Formula & Symmetry & Theory & Formation enthalpy [eV/atom] \\
\hline
FeNiF$_{6}$ & P2$_{1}$/c & r2SCAN+U & -2.22 \\
CuAg$_{2}$F$_{4}$ & Cmce & r2SCAN & -1.43 \\